DFT results

crystal  symmetry  case  functional  remark  result
Fe5Al6  C2/m  Mn substituting for Fe (8-fold site), 1 in 15  GGA-PBEsol  -  near-Fermi-level density of states (DOS, window half-width ≈ 0.4 eV) 0.928 states/eV per atom; degree of spin polarisation around E$_F$ -44.03 %; cell spin magnetic moment 12.24 Bohr magnetons; largest on-site spin moment 2.386 Bohr magnetons
Mo$_5$VTi$_2$  I4/mmm, tetragonal  Ta at the vanadium position, substitution level 1/4  vdW-DF3-opt2  -  near-Fermi-level density of states (DOS, window half-width ≈ 0.4 eV) 1.026 states/eV per atom
ZrTiZn4  F-43m  neutral Ti-on-Zr antisite, 24-atom cell  AM05  -  near-Fermi-level density of states (DOS, window half-width ≈ 0.4 eV) 0.817 states/eV per atom; degree of spin polarisation around E$_F$ -13.08 %; cell spin magnetic moment 7.378 Bohr magnetons; largest on-site spin moment 1.115 Bohr magnetons
Al$_7$Cu$_2$Y$_2$Ca  R$\bar{3}$m, rhombohedral  Cd at the Al position (6-fold site), substitution level 1/28  TM  -  near-Fermi-level density of states (DOS, window half-width ≈ 0.4 eV) 0.405 states/eV per atom
trigonal barium disilicide  -  Na at the Ba position, 11.1% Na doping  vdW-DF3-opt2  -  near-Fermi-level density of states (DOS, window half-width ≈ 0.4 eV) 0.303 states/eV per atom
Fe15Ni  Pm-3m  -  GGA-PBEsol  -  near-Fermi-level density of states (DOS, window half-width ≈ 0.4 eV) 1.000 states/eV per atom; degree of spin polarisation around E$_F$ 13.83 %; largest on-site spin moment 2.319 Bohr magnetons
LaGe$_5$  Immm, orthorhombic  Sn at the Ge position (10-fold site), substitution level 1/20  vdW-DF3-opt2  -  near-Fermi-level density of states (DOS, window half-width ≈ 0.4 eV) 0.424 states/eV per atom
Y$_8$As$_3$Te$_4$S  R$\bar{3}$m, rhombohedral  neutral Y-site vacancy (next to 2 As, 1 S and 3 Te), simulation box of 32 atoms  GGA-PBEsol  -  near-Fermi-level density of states (DOS, window half-width ≈ 0.4 eV) 0.340 states/eV per atom
TiMoAlC  P63mc  neutral Mo vacancy, 32-atom cell  GGA-PBEsol  -  near-Fermi-level density of states (DOS, window half-width ≈ 0.4 eV) 0.446 states/eV per atom
Ba2Ag3ZnAl4  P-4m2  neutral Al vacancy (site 2 of 3), 40-atom cell  HSE  doubtful: the average over energy may be far from the value at the Fermi level itself, and can even change the other way  near-Fermi-level density of states (DOS, window half-width ≈ 0.4 eV) 0.503 states/eV per atom
Hf5In3  Cmmm  neutral Hf vacancy (site 3 of 3), 32-atom cell  GGA-PBEsol  -  near-Fermi-level density of states (DOS, window half-width ≈ 0.4 eV) 0.849 states/eV per atom
TaHf$_3$S$_2$Se$_6$  P2/m, monoclinic  neutral Se-site vacancy (next to 1 Hf and 2 Ta), simulation box of 36 atoms  rVV10  -  near-Fermi-level density of states (DOS, window half-width ≈ 0.4 eV) 0.276 states/eV per atom
Cu$_2$Pt$_3$Ba  P6/mmm, hexagonal  -  HISS  -  near-Fermi-level density of states (DOS, window half-width ≈ 0.4 eV) 0.215 states/eV per atom
manganese(II) nitride (Mn$_3$N$_2$)  P4/mmm, tetragonal  Y at the Mn position (14-fold site), substitution level 1/24  GGA-PBEsol  -  near-Fermi-level density of states (DOS, window half-width ≈ 0.4 eV) 0.635 states/eV per atom; degree of spin polarisation around E$_F$ -4.23 %; cell spin magnetic moment 2.537 Bohr magnetons; largest on-site spin moment 2.690 Bohr magnetons
RhCa$_2$N$_2$  I4/mmm, tetragonal  neutral H in an interstitial position, simulation box of 25 atoms  GGA-PBEsol  -  near-Fermi-level density of states (DOS, window half-width ≈ 0.4 eV) 0.640 states/eV per atom
ordered Sc$_2$S$_{0.5}$Se$_{2.5}$  C2/m, monoclinic  neutral Sc-site vacancy (next to 1 S and 5 Se), simulation box of 30 atoms  GGA-PBEsol  -  near-Fermi-level density of states (DOS, window half-width ≈ 0.4 eV) 0.155 states/eV per atom